PBEsol+D3 run on Bi6Sb4SeS (space group C2/m) (remark: doubtful: it includes the strain energy of another functional's geometry) finished: formation energy referenced to the Immm phases of Bi3Sb2Se and Bi3Sb2S = 0.632 meV/atom